{"formula": "Al", "sg": "Fm-3m, cubic", "case": "H-N pair (interstitial H and interstitial N), 108-site cell, d(H–N) = 2.70 Å, 1 host neighbor in common, CN(H–Al) = 4, CN(N–Al) = 4", "xc": "PBEsol on rescaled r2SCAN geometries", "remark": "not checked against measurements; takes r2SCAN's k-mesh correction, which is too large for this functional", "binding energy (positive if they attract) [eV]": 0.099}
{"formula": "Cu", "sg": "Fm-3m, cubic", "case": "Ta-Cl pair (Ta on Cu's site and Cl on Cu's site), 108-site supercell, 4.01 Å apart, on lattice sites 3.57 Å apart, sharing no host neighbours", "xc": "PBEsol on rescaled r2SCAN geometries", "remark": "the same calculation in r2SCAN missed its lab check on indium's pairs in Cu and Ag; the interaction reaches far, so further shells and periodic images may matter", "binding energy (positive if they attract) [eV]": -0.141}
{"formula": "K/1H-WSe2 free-standing monolayer with a four-Se vacancy cluster made of two adjacent empty columns (one K atom)", "xc": "RPBE on r2SCAN+rVV10 geometries", "remark": "the same calculation in r2SCAN+rVV10 missed its lab check", "binding energy (at its deepest site, against the free atom, positive if bound) [eV]": 1.96, "energy relative to the free atom (at the transition state for passing through) [eV]": 0.86, "energy relative to an adatom on the pristine sheet (at its deepest site) [eV]": -1.50, "energy relative to an adatom on the pristine sheet (at the transition state for passing through) [eV]": 1.33}
{"formula": "Pb adatom on free-standing 1H-TaS2 monolayer with a Ta monovacancy", "xc": "rev-vdW-DF2", "remark": "the same calculation in r2SCAN+rVV10 missed its lab check", "binding energy (at its deepest site, against the free atom, positive if bound) [eV]": 4.60, "energy relative to the free atom (at the transition state for passing through) [eV]": -3.71, "energy relative to bulk Pb (at its deepest site) [eV]": -1.46, "energy relative to bulk Pb (at the transition state for passing through) [eV]": -0.56, "energy relative to an adatom on the pristine sheet (at its deepest site) [eV]": -0.82, "energy relative to an adatom on the pristine sheet (at the transition state for passing through) [eV]": 0.07}
{"formula": "one Hf atom on free-standing monolayer h-BN with a single B vacancy whose 3 rim atoms are replaced by O", "xc": "rev-vdW-DF2 on r2SCAN+rVV10 geometries", "remark": "the same calculation in r2SCAN+rVV10 missed its lab check", "binding energy (at its deepest site, against the free atom, positive if bound) [eV]": 1.99, "energy relative to the free atom (at the transition state for passing through) [eV]": 0.11, "energy relative to an adatom on the pristine sheet (at its deepest site) [eV]": -1.22, "energy relative to an adatom on the pristine sheet (at the transition state for passing through) [eV]": 0.88}
{"formula": "one Au atom on free-standing monolayer 1H-MoSe2 with one Mo vacancy", "xc": "rev-vdW-DF2 on r2SCAN+rVV10 geometries", "remark": "the same calculation in r2SCAN+rVV10 missed its lab check", "binding energy (at its deepest site, against the free atom, positive if bound) [eV]": 3.69, "energy relative to the free atom (at the transition state for passing through) [eV]": -3.68, "energy relative to an adatom on the pristine sheet (at its deepest site) [eV]": -2.75, "energy relative to an adatom on the pristine sheet (at the transition state for passing through) [eV]": -2.74}
{"formula": "W adatom on a free-standing 1T-HfSe2 monolayer with a nearest-neighbour Se divacancy across the layer, one vacancy in the top and one in the bottom face", "xc": "HSE06+rVV10 on r2SCAN+rVV10 geometries", "remark": "the same calculation in r2SCAN+rVV10 missed its lab check; includes a lasting relaxation of the sheet; the empty opening is metastable", "binding energy (at its deepest site, against the free atom, positive if bound) [eV]": 5.25, "energy relative to an adatom on the pristine sheet (at its deepest site) [eV]": -1.20}
{"formula": "Au/1H-WSe2 free-standing monolayer with a four-Se vacancy cluster made of two adjacent empty columns (one Au atom)", "xc": "r2SCAN+rVV10", "remark": "this method missed its lab check", "binding energy (at its deepest site, against the free atom, positive if bound) [eV]": 3.41, "energy relative to the free atom (at the transition state for passing through) [eV]": -2.30, "energy relative to bulk Au (at its deepest site) [eV]": 0.40, "energy relative to bulk Au (at the transition state for passing through) [eV]": 1.51, "energy relative to an adatom on the pristine sheet (at its deepest site) [eV]": -2.46, "energy relative to an adatom on the pristine sheet (at the transition state for passing through) [eV]": -1.35}
{"formula": "Ta single atom on pristine GaS monolayer, free-standing", "xc": "rev-vdW-DF2 on r2SCAN+rVV10 geometries", "remark": "the same calculation in r2SCAN+rVV10 missed its lab check; a lower state that displaces an atom of the sheet isn't counted", "binding energy (at its deepest site, against the free atom, positive if bound) [eV]": 4.19}
{"formula": "one Zr atom on a free-standing trigonal-prismatic (1H) WS2 monolayer missing one S atom from its upper face", "xc": "rev-vdW-DF2 on r2SCAN+rVV10 geometries", "remark": "the same calculation in r2SCAN+rVV10 missed its lab check", "binding energy (at its deepest site, against the free atom, positive if bound) [eV]": 6.51, "energy relative to the free atom (at the transition state for passing through) [eV]": 0.54, "energy relative to an adatom on the pristine sheet (at its deepest site) [eV]": -4.01, "energy relative to an adatom on the pristine sheet (at the transition state for passing through) [eV]": 3.04}
{"formula": "Hf adatom on a free-standing 1T-ZrS2 monolayer with a nearest-neighbour S divacancy across the layer, one vacancy in the top and one in the bottom face", "xc": "RPBE on r2SCAN+rVV10 geometries", "remark": "the same calculation in r2SCAN+rVV10 missed its lab check; includes a lasting relaxation of the sheet; the empty opening is metastable; a lower state that displaces an atom of the sheet isn't counted; a site away from the opening is lower", "binding energy (at its deepest site, against the free atom, positive if bound) [eV]": 5.03, "energy relative to an adatom on the pristine sheet (at its deepest site) [eV]": -0.05}
{"formula": "single Cu atom on S-deficient freestanding monolayer 1T-ZrS2, one S atom removed from the top surface", "xc": "rev-vdW-DF2 on r2SCAN+rVV10 geometries", "remark": "the same calculation in r2SCAN+rVV10 missed its lab check", "binding energy (at its deepest site, against the free atom, positive if bound) [eV]": 2.97, "energy relative to the free atom (at the transition state for passing through) [eV]": -1.63, "energy relative to an adatom on the pristine sheet (at its deepest site) [eV]": -0.11, "energy relative to an adatom on the pristine sheet (at the transition state for passing through) [eV]": 1.22}